DFT results

Task: estimate the r²SCAN result for a •N≡Al2Ga dangling bond with an added F, near the interface of Si$_3$N$_4$ on polar-face Al$_{0.25}$Ga$_{0.75}$N (interface 2 (Si$_3$N$_4$ on N-polar Al$_{0.25}$Ga$_{0.75}$N(000-1)), 1.0 Å into the Al$_{0.25}$Ga$_{0.75}$N) (remark: one site in one model; the site was built around H, so may be tight; a lower structure may be missing; a nearby site is lower; a lower state of another sort isn't counted; not checked against measurements).
Answer: binding energy (positive if bound) relative to interstitial F 6.0 Å into the Al0.25Ga0.75N (Fermi level at the VBM of Al0.25Ga0.75N) 2.64 eV